Calculations on Cd₄Te₃Se (I4̄2m) with r2SCAN+rVV10 yield a net spin moment of 0.00 μB per atom.
Calculations on Ac₃AlSe₆ (Cmc2₁) with r2SCAN+rVV10 yield an E_f of -2.04 eV atom⁻¹.
Calculations on La₂Sc₂O₅ (Imma) with r2SCAN meta-GGA yield a net spin moment of 0.00 μB per atom.
Calculations on LaGaSn (P3m1) with r2SCAN+rVV10 yield a rigidity modulus of 42 GPa and a tensile modulus of 104 GPa.
Calculations on γ-In₂Se₃ with HSE06 with spin-orbit coupling where it matters, averaged at 300 K, over all directions yield a direction-averaged hole mass from HSE06 of 1.81 mₑ.
With r2SCAN meta-GGA, we obtain for the (103) surface of Ti5Hg3 (P4/mmm) a specific surface energy of 1.55 J/m^2.
With r2SCAN meta-GGA, we obtain for a Sc₂Pt₃Si₂(111) slab (Pbam) a specific surface energy of 1.84 J/m^2.
Calculations on Al (P6₃/mmc) with r2SCAN meta-GGA yield a net spin moment of 0.00 μB per atom.
With r2SCAN+U, we obtain for RbBa₂Cr₂F₁₁ (I4/mmm) a V/N of 16.8 Å3/atom.
With r2SCAN meta-GGA, we obtain for MnNb₈Mo₃O₃₂ (P1) a bulk modulus of 132 GPa.
With r2SCAN+rVV10, we obtain for the (110) surface of Ta4BTe8 (Pbam) a work function of 5.12 eV.
Calculations on ScWN₃ (R3c) with HSE06 hybrid DFT yield a calculated direct band gap of 2.51 eV.
Calculations on TmMn₄Al₈ (I4/mmm) with r2SCAN, from the Fermi surface yield a direction-averaged plasma frequency of 2.61 eV.
With DFT (PBEsol), we obtain for a Zr₃GaC(010) slab (Cmcm) a specific surface energy of 1.92 J/m^2.
Calculations on the (12-31) surface of Nb7Ru6B8 (P6/m) with r2SCAN meta-GGA (remark: on (12−31), with the saddle 0.73 eV below the gas) yield a r2SCAN H₂O(g) dissociative chemisorption barrier of 0.00 eV.
With the study of a defect (r2SCAN, against HSE06's band edges), we obtain for interstitial Na in BeCN2 (I-4m2) a defect formation energy (DFE) with EF at the center of the band gap, under defect-favoring growth conditions of 2.68 eV and an interstitial formation energy at mid-gap (elemental reference) of 1.33 eV.
Calculations on Cs16Ag8LaSc7Br48 (Fm-3m) with r2SCAN, without spin-orbit coupling, over all directions yield an electron band mass of 14.61 mₑ.
Calculations on a Li₃Ag₃Sn₂(0001) slab (R3m) with r2SCAN meta-GGA yield a specific surface energy of 0.57 J/m^2.
With r2SCAN+rVV10, we obtain for Sc₁₀Ge₃Sb₃ (P6̄2m) a V/N of 21.3 Å3/atom.
With r2SCAN meta-GGA, we obtain for a CaMnFeGe₂(104) slab (I4̄m2) a specific surface energy of 1.08 J/m^2.
With HSE06, as a correction to r2SCAN+rVV10, we obtain for the (100) surface of MgHg4Te5 (I-4) a HSE06 ionization potential of the most stable surface of 5.14 eV and a depth of the HSE06 conduction band minimum below the vacuum level of 4.38 eV.
With the study of a defect (r2SCAN, against HSE06's band edges), we obtain for interstitial O in Ba4Ti3O10 (Fmm2) a defect formation energy (DFE) with EF at the center of the band gap, under defect-favoring growth conditions of 2.01 eV and an interstitial formation energy at mid-gap (elemental reference) of 0.91 eV.
Calculations on RuCuBe2 (P4/mmm) with r2SCAN meta-GGA yield a mass density of 7.52 g/cm3, an energy relative to competing phases of 23 meV per atom, a cohesive energy (E_coh) of 4.75 eV atom⁻¹ and a N(EF) of 0.29 per eV per atom.
Calculations on CaMgO₂ (Pnma) with r2SCAN meta-GGA yield a calculated E_gap of 4.08 eV.